1. unpassivated silicon (100) in the p(2×2) tilted-dimer structure, Cl atom (bonded to Si) of intact adsorbed SiMe2Cl2, adsorbed at a surface density of 0.85 × 10¹⁴ per cm²: r²SCAN ΔSCF on r²SCAN+rVV10 geometries (remark: not checked against measurements; at best metastable, as a reacted form is lower) core-level Cl 2p3/2 binding-energy shift (relative to Cl bonded to Si in gaseous SiMe2Cl2) -0.10 eV, initial-state part of the Cl 2p3/2 shift (relative to Cl bonded to Si in gaseous SiMe2Cl2) 1.15 eV, final-state (screening) part of the Cl 2p3/2 shift (relative to Cl bonded to Si in gaseous SiMe2Cl2) -1.25 eV
2. reaction CH3C* → CH3* + C* on Si-terminated C54-TiSi2(111): rev-vdW-DF2 (remark: this method missed its lab check) activation energy (Ea) relative to the adsorbed reactant state 1.25 eV
3. wurtzite AlN with B on 8.33% of the cation sites, (0001) film at -3% biaxial strain, one quasi-random Al44B4N48 cell: PBEsol (remark: not checked against measurements) κ⊥ (static, perpendicular to c, fixed strain) 8.09, static dielectric constant along c at fixed strain 9.74
4. CoSi2 (Fm-3m, #225), unsupported 1.53-nm-thick nanosheet with (111) faces, made, slab of 15 atomic planes cleaved to leave Si 0.77 Å above the underlying Co plane on each face, conduction along [10-1] at 300 K: r2SCAN (remark: not checked against measurements) ballistic Landauer conductance per width 15.6 G₀/nm, ballistic Landauer conductance per cross-sectional area G/A 0.790 ×10¹⁵ S/m², bulk-normalized ballistic conductance per area 0.990, ratio of electrical conductivity to that of the bulk for a common constant relaxation time 0.813
5. the reactant complex of the gas-phase abstraction MoO2F2 + H → MoO2F + HF, doublet: PBE0-D3(BJ)//ωB97X-D3(BJ) (remark: not checked against measurements) H_rel (298 K, separated reactants as zero) -0.8 kJ/mol
6. a-SiO2 with 4.1 OH/nm², reaction O-SiH2(NHtBu)* + H2O → O-SiH2(OH)* + tBuNH2 (co-reactant's ligand exchange; following O-H* + SiH2(NHtBu)2 → O-SiH2(NHtBu)* + tBuNH2; the grafted Si is bonded to one O of the surface), 1.45 nm² simulation cell: HSE06-D3(BJ)//r²SCAN+rVV10 (remark: not checked against measurements; one patch of a glass that a learned potential made) adsorption energy of the reactant before it reacts (negative values mean binding) -0.47 eV, reaction energy after desorption of the gaseous product, relative to the separated reactants -0.14 eV
7. Sc5Pd4Si6 (Immm, #71), r2SCAN-optimized geometry with lattice parameters a < b < c: HSE06 ballistic-limit conductance per cross-sectional area, current crossing the (001) plane 0.136 ×10¹⁵ S/m², ballistic-limit conductance per cross-sectional area, current crossing the (100) plane 0.256 ×10¹⁵ S/m², ballistic-limit conductance per cross-sectional area, current crossing the (010) plane 0.175 ×10¹⁵ S/m², ballistic-limit conductance per cross-sectional area, current crossing the (110) plane 0.244 ×10¹⁵ S/m², ballistic-limit conductance per cross-sectional area, current crossing the (101) plane 0.249 ×10¹⁵ S/m², ballistic-limit conductance per cross-sectional area, current crossing the (011) plane 0.166 ×10¹⁵ S/m²
8. gas-phase dissociative ionization e⁻ + SiF3(Me-amd) → SiF3 + Me-amd⁺ (rearranged) + 2 e⁻, Me-amd: N,N'-dimethylacetamidinato: B2GP-PLYP-D3(BJ)//ωB97X-D3(BJ) (remark: not checked against measurements) thermochemical threshold at 0 K 12.87 eV
9. monoclinic ZrO2, point defect K_i: r²SCAN with HSE06 band edges + a polaron self-interaction correction (remark: a lower state may be missing; such peaks were too low in GaN) PL peak position for radiative hole capture by the 0 charge state 3.92 eV
10. glassy InGaZnO4, O atom (of a hydroxyl; neighbours Zn at 1.96 Å (which has 4 O), Ga at 2.01 Å (4 O); H at 0.980 Å; 0.98 Å from the defect) at interstitial H (charge -1; as a hydroxyl; nearest metals Ga at 2.6 Å, Zn at 2.6 Å, Zn at 2.7 Å, In at 3.0 Å and Ga at 3.2 Å): LAK ΔSCF on r²SCAN geometries (remark: a learned potential made the glass; it may ionize in a larger cell; metals trap two of the electrons, and in HSE06 such forms are almost never as stable as charge +1; includes a lasting rearrangement of the glass; without the cell's charged background, about 0.2 eV higher per unit of positive charge) ΔEB(O 1s) with respect to the pristine-film O average 0.50 eV
11. clean RuAl(110) surface, S atom (in C2H5S; bonded to C, and to 2 Ru of the surface) of reacted EtSH (split into C2H5S (on Ru) and H (on Ru)), adsorbed at a surface density of 1.00 × 10¹⁴ per cm²: r²SCAN on r²SCAN+rVV10 geometries (remark: other products may be lower) initial-state Bader charge of S (no core hole) -0.33 e, QTAIM charge of S in the presence of the core hole, including the hole's charge -0.35 e, adsorbate's uptake of Bader electrons in response to core ionisation (overstates the charge transfer) 0.81
12. AlH(CH3)I adsorbed on Al-terminated γ-TiAl(110): r²SCAN+rVV10//rev-vdW-DF2 (remark: the same calculation in rev-vdW-DF2 missed its lab check; some starts fell apart, so it may be short-lived; the slab's lower magnetic state isn't used) chemisorption or physisorption energy (negative if bound) -2.10 eV, formation energy referenced to solid Al and gas-phase CH4, HI and H2 -1.93 eV
13. WSi2 (I4/mmm, #139), Ni solute, chemical potentials bounded by the elemental phases or spontaneous vacancy formation, competing compounds not considered: optB86b-vdW on r²SCAN geometries (remark: not checked against measurements; may not be converged with the cell's size; this route is in doubt) activation energy for interstitial diffusion at equilibrium under W-rich conditions, referenced to the most stable site 4.84 eV, activation energy for interstitial diffusion at equilibrium under Si-rich conditions, referenced to the most stable site 4.65 eV
14. the gas-phase oxidative addition Ir(acac)(CO)2 + HI → IrH(acac)I(CO)2, acac: acetylacetonate: r²SCAN-D4//ωB97X-D3(BJ) (remark: the same calculation in ωB97M-V missed its lab check on activation energies) singlet TS enthalpy relative to isolated reactants (T = 298 K) 4.9 kJ/mol
15. reaction CHCC* → CCC* + H* on Si-terminated ZrSi2(021) (axes c < a < b): harmonic transition-state theory on rev-vdW-DF2 (remark: this method missed its lab check on barriers) log10 of the forward rate coefficient in s⁻¹ at 200 °C -0.7, log10 of the forward rate coefficient in s⁻¹ at 300 °C 1.7, log10 of the forward rate coefficient in s⁻¹ at 400 °C 3.4, common logarithm of the rate constant of the back reaction in s⁻¹ per site, at 300 °C and unit coverages 4.6
16. glassy Ga2O3, Ga atom (bonded to 4 O; 3.90 Å from the defect) at an O vacancy (charge 0; the missing O was bonded to 4 Ga; nearest metals Ga at 1.5 Å, Ga at 1.8 Å, Ga at 2.3 Å, Ga at 2.3 Å and Ga at 3.4 Å): HSE06 on r²SCAN geometries (remark: such values missed their lab check; a learned potential made the glass) C_Q(⁷¹Ga) -19.8 MHz
17. HCl on N/Rh(111) at an N precoverage of 6.0 atoms/nm², periodic surface cell of 1.01 square nanometres: rev-vdW-DF2 (remark: the layer has a lower arrangement that the search missed) sum of net atomic Bader charges over the adsorbate 0.09 e, change in work function due to adsorption -0.36 eV, maximum harmonic vibrational wavenumber of the adsorbate 2411 1/cm
18. O interstitial in amorphous In-Ga-O (In:Ga = 3:1), where at net charge 0 the defect is a peroxide dumbbell, its two O ends bound to In at 2.09/2.23 Å and 2.20/2.22 Å respectively: HSE06 (remark: a learned potential made the glass; not checked against measurements, and a related check on crystals missed; a single hole may be bound too weakly; one site in one model) effective correlation energy U -0.82 eV
19. clean ruthenium (0001) surface, reaction Ru(cymene)(chd) → Ru(cymene)* + chd* (Ru(cymene)(chd) = (1,3-cyclohexadiene)(p-cymene)ruthenium) at a full inhibitor layer of butanethiol (bound by BuSH → C4H9S* + ½ H2; 5.7 per nm²), less one molecule per cell,, 1.57 nm² periodic slab model: r²SCAN+rVV10 (remark: not checked against measurements; from a constrained structure, not a true saddle) ΔE‡ relative to the separated reactants 5.30 eV, activation energy Ea referenced to the adsorbed state 6.09 eV, change in transition-state energy due to the inhibitor (inhibited − uninhibited, most favorable site on each) 8.11 eV
20. Al(CH3)2 adsorbate on Al3Ta(110), Al-terminated: rev-vdW-DF2 sum of net atomic Bader charges over the adsorbate 0.02 e, work function shift on adsorption at 1 adsorbate per 1.4 nm² 0.11 eV, maximum harmonic vibrational wavenumber of the adsorbate 2990 1/cm
21. CoAl (Pm-3m, #221), freestanding [110]-oriented nanowire, 0.85 nm in diameter,, 20-atom Al10Co10 repeat unit: r²SCAN on rescaled PBEsol geometries (remark: this method missed its lab check on elements' work functions) work function 4.29 eV
22. elementary step RhCl(PF3)2* + AlI3* → Rh(PF3)2* + AlClI3* on Al/Rh-terminated RhAl(110): optB88-vdW//rev-vdW-DF2 (remark: this method puts whole depositions too far uphill) ΔE of reaction with adsorbates at infinite separation -0.51 eV
23. bare Mo(110), reaction [CH2O]* + Mo(cht)(CO)3 → [CH2O]Mo(cht)(CO)2* + CO (Mo(cht)(CO)3 = tricarbonyl(cycloheptatriene)molybdenum) at a full inhibitor layer of trimethoxy(propyl)silane (bound by Si(nPr)(OMe)3 → SiC5H13O2* + CH2O* + ½ H2; 2.0 per nm²), 1.54 nm² cell: optB88-vdW//r²SCAN+rVV10 (remark: not checked against measurements; a spectator ligand has slipped on or left its metal) reaction energy to the adsorbed products, relative to the separated reactants 1.30 eV, overall energy change of reaction from isolated reactants to isolated products 2.39 eV
24. bixbyite In2O3 (Ia-3, #206), (Si_In + Ge_In) complex, charge +2, on the In site with 6 O at 2.13 to 2.23 Å, atom: Si with 4 O at 1.66 to 1.70 Å, part of the defect: PBEsol ΔSCF on r²SCAN geometries (remark: such values missed their lab check; the frozen core may make Si's shifts 10 to 20% too large) Si 2p BE shift referenced to the silicon-on-indium defect with charge +1 -0.26 eV